DFT results

Formula, Space group, System, Theory, Result
titanium molybdenum silicide Ti3MoSi2, Cmmm, -, r²SCAN, cell parameter a 4.132 Å; cell length b 12.41 Å; cell length c 3.486 Å; density 5.493 g/cc; mean distance to the closest neighbouring atom 2.650 Å
Mg2Zn3S4Te, R3m, (0001)-plane biaxial strain: -1.5%, HSE, cell parameter a 3.930 Å; cell length c 50.16 Å; density 3.717 g/cc; mean distance to the closest neighbouring atom 2.399 Å; minimum first-shell distance around Te 2.653 Å; distance from Te to its farthest first-shell neighbor 2.764 Å
CsRbLi2Hg2Te4, Cmm2, -, r²SCAN, cell parameter a 6.641 Å; cell length b 15.78 Å; cell length c 6.903 Å; density 5.252 g/cc; mean distance to the closest neighbouring atom 2.949 Å
TiGeO4, Cmmm, -, r²SCAN, cell parameter a 6.384 Å; cell length b 6.420 Å; cell length c 2.894 Å; density 5.166 g/cc; mean distance to the closest neighbouring atom 1.906 Å; mean bond length at the Ti site for 6-fold coordination 1.950 Å
Pb4SeTe3, Cmmm, -, GGA-PBEsol, cell parameter a 8.992 Å; cell length b 12.73 Å; cell length c 4.497 Å; density 8.328 g/cc; mean distance to the closest neighbouring atom 3.143 Å
PdS2Cl6, P-1, pressurized to 3 GPa, HSE06+D3, cell parameter a 4.059 Å; cell length b 6.638 Å; cell length c 7.911 Å; density 3.136 g/cc; mean distance to the closest neighbouring atom 2.087 Å; minimum first-shell distance around Cl 1.985 Å
GeSi3, P2/m, -0.5% biaxial strain in the (010) plane, HSE, cell parameter a 6.359 Å; cell length b 3.883 Å; cell length c 6.663 Å; density 3.167 g/cc; mean distance to the closest neighbouring atom 2.354 Å; minimum first-shell distance around Si 2.324 Å
iridium nickel silicide Ir4NiSi2, R-3m, (0001)-plane biaxial strain: +4.5%, r²SCAN, cell parameter a 4.237 Å; cell length c 19.35 Å; density 14.64 g/cc; mean distance to the closest neighbouring atom 2.398 Å; minimum first-shell distance around Ni 2.422 Å; distance from Ni to its farthest first-shell neighbor 2.570 Å